Calculated properties

r2SCAN predicts that the MgPt5Si (113) surface (P4/mmm, No. 123) has a vacuum work function of 5.11 eV. r2SCAN gives the SmNi2Sn2 (010) surface (P21/m, No. 11) (spin polarization neglected) a vacuum work function of 4.24 eV. r2SCAN predicts that the (10-12) surface of Zr5Sb3Se (P63/mcm) has a vacuum work function of 3.57 eV. r2SCAN gives the Fe8Co2Si (310) surface (C2/m, No. 12) a vacuum work function of 4.01 eV. r2SCAN predicts that the (11-26) surface of Ta4V9 (R-3m) has a vacuum work function of 4.01 eV. PBEsol predicts that the (311) surface of L12 NbZn3 (Pm-3m) has a vacuum work function of 4.06 eV. r2SCAN predicts that the (101) surface of Pd4Cu3 (C2/m) has a vacuum work function of 4.86 eV. r2SCAN+rVV10 predicts that the Pd2AuTe6 (11-20) surface (P-31m, No. 162) has a vacuum work function of 4.65 eV.